Crystal & Case & Functional & Mixing enthalpy ΔH_mix with respect to WMoSe4 and WMoTe4 in the same 2D structure [meV/atom] \\
\hline
WMoTeSe3 & sheet & PBEsol & 8.471 \\
WMoTe2Se2 & two-dimensional structure & PBEsol & 8.820 \\